DFT results

## Co3Ni4Ge4 (P3m1), +1% biaxial strain in the (11-20) plane, other dimensions held
LDA results
mean density of states in a window of roughly ±0.4 eV centred on EF: 0.867 states/eV per atom

## CoGa3 (P42/mnm), -1% uniaxial strain along [001]
r²SCAN results
remark: doubtful: the average over energy may be far from the value at the Fermi level itself, and can even change the other way
mean density of states in a window of roughly ±0.4 eV centred on EF: 0.302 states/eV per atom

## WNbAl10 (No. 149), -3% uniaxial strain along [0001], other dimensions held
rev-vdW-DF2 results
remark: doubtful
mean density of states in a window of roughly ±0.4 eV centred on EF: 0.293 states/eV per atom

## Ga3NAsSb (No. 156)
GGA-PBEsol results
mean density of states in a window of roughly ±0.4 eV centred on EF: 0.136 states/eV per atom

## Ge13Sn3 (No. 8)
GGA-PBE results
mean density of states in a window of roughly ±0.4 eV centred on EF: 0.080 states/eV per atom

## Ni3O4 (No. 227)
LDA results
mean density of states in a window of roughly ±0.4 eV centred on EF: 0.624 states/eV per atom

## FeNbS4 (No. 6)
rev-vdW-DF2 results
mean density of states in a window of roughly ±0.4 eV centred on EF: 0.492 states/eV per atom

## Ru2PtAg (P3m1), at 8 GPa
r²SCAN results
mean density of states in a window of roughly ±0.4 eV centred on EF: 0.639 states/eV per atom

## Hf4Ti3N7 (No. 166), +3% uniaxial strain along [0001]
GGA-PBEsol results
mean density of states in a window of roughly ±0.4 eV centred on EF: 0.351 states/eV per atom
E_strained − E_unstrained: 10.50 meV/atom
uniaxial stress (+ tensile, − compressive): 10.59 GPa

## CrTiCN (Cm), +3% biaxial strain in the (001) plane
GGA-PBEsol results
mean density of states in a window of roughly ±0.4 eV centred on EF: 0.358 states/eV per atom
maximum local spin moment: 1.646 μB
E_strained − E_unstrained: 28.53 meV/atom
mean in-plane stress (negative in compression): 16.50 GPa

## CoPd3Si8 (No. 65), on the lattice of CoNi3Si8
GGA-PBEsol results
mean density of states in a window of roughly ±0.4 eV centred on EF: 0.152 states/eV per atom

## Pt3Pd4NiSi8 (Pm)
GGA-PBE results
mean density of states in a window of roughly ±0.4 eV centred on EF: 0.259 states/eV per atom

## NbW3S8 (No. 187)
GFN1-xTB (tight binding) results
mean density of states in a window of roughly ±0.4 eV centred on EF: 0.257 states/eV per atom

## Ta3CB2 (No. 38), on the lattice of Ta3CN2
GGA-PBEsol results
mean density of states in a window of roughly ±0.4 eV centred on EF: 0.459 states/eV per atom

## Co5Ag6Cu (P3m1), -3.6% biaxial strain in the (10-10) plane
r²SCAN results
mean density of states in a window of roughly ±0.4 eV centred on EF: 0.625 states/eV per atom
spin polarization around the Fermi energy: -58.62 %
maximum local spin moment: 2.042 μB

## Cr3SiO8 (No. 47)
MS2 results
mean density of states in a window of roughly ±0.4 eV centred on EF: 0.227 states/eV per atom
spin polarization around the Fermi energy: 99.42 %
maximum local spin moment: 2.223 μB

## HfTa3Nb2N6 (No. 156)
PW91 results
mean density of states in a window of roughly ±0.4 eV centred on EF: 0.389 states/eV per atom

## IrCo (R-3m), -0.5% biaxial strain in the (0001) plane
GGA-PBEsol results
mean density of states in a window of roughly ±0.4 eV centred on EF: 1.281 states/eV per atom
maximum local spin moment: 1.430 μB
E_strained − E_unstrained: 1.471 meV/atom
mean in-plane stress (negative in compression): -3.697 GPa

## VSe2 (No. 164), +1.5% biaxial strain in the (0001) plane
PBE+D3(BJ) results
mean density of states in a window of roughly ±0.4 eV centred on EF: 0.648 states/eV per atom
maximum local spin moment: 0.538 μB
E_strained − E_unstrained: 3.153 meV/atom
mean in-plane stress (negative in compression): 1.853 GPa

## MoReS2Te2 (Pm), at 8 GPa
PBE+D3(BJ) results
remark: doubtful: the average over energy may be far from the value at the Fermi level itself, and can even change the other way
mean density of states in a window of roughly ±0.4 eV centred on EF: 0.240 states/eV per atom

## AlB5P6 (No. 38)
optB86b-vdW results
mean density of states in a window of roughly ±0.4 eV centred on EF: 0.063 states/eV per atom

## MnCuZnAl (P4mm), +1.12% shear strain between [100] and [001]
GGA-PBEsol results
mean density of states in a window of roughly ±0.4 eV centred on EF: 0.458 states/eV per atom
spin polarization around the Fermi energy: -21.00 %
maximum local spin moment: 2.735 μB

## NbO2 (C2/m), -4.5% uniaxial strain along [001]
optB88-vdW results
remark: doubtful: the average over energy may be far from the value at the Fermi level itself, and can even change the other way
mean density of states in a window of roughly ±0.4 eV centred on EF: 0.322 states/eV per atom

## TaSi6C5Ge2 (No. 160)
GFN1-xTB (tight binding) results
mean density of states in a window of roughly ±0.4 eV centred on EF: 0.316 states/eV per atom

## HfWS2Se2 (No. 156), at 2 GPa
PBE+D3(BJ) results
mean density of states in a window of roughly ±0.4 eV centred on EF: 0.198 states/eV per atom

## TiTa2Nb5C4 (No. 156)
GGA-PBEsol results
mean density of states in a window of roughly ±0.4 eV centred on EF: 0.523 states/eV per atom

## CsCl-type MnHg (Pm-3m)
GGA-PBEsol results
mean density of states in a window of roughly ±0.4 eV centred on EF: 0.588 states/eV per atom
maximum local spin moment: 3.545 μB
observed: ordered moment = 3.7 μB (powder, for Mn, neutron diffraction)

## ZrTiN2 (Cmmm), -0.5% biaxial strain in the (010) plane
LDA results
mean density of states in a window of roughly ±0.4 eV centred on EF: 0.385 states/eV per atom

## HfTaMoC3 (P-3m1), -2.25% uniaxial strain along [11-20]
revTPSS results
mean density of states in a window of roughly ±0.4 eV centred on EF: 0.341 states/eV per atom

## TaMoSeTe3 (No. 164)
rev-vdW-DF2 results
remark: doubtful
mean density of states in a window of roughly ±0.4 eV centred on EF: 0.461 states/eV per atom

## FeZn13 (No. 12)
r²SCAN results
mean density of states in a window of roughly ±0.4 eV centred on EF: 0.264 states/eV per atom

## cubic SrVO3 (Pm-3m), no spin
LDA results
mean density of states in a window of roughly ±0.4 eV centred on EF: 0.310 states/eV per atom
energy difference E − EFM (reference initialized as FM): 0.00 meV per V atom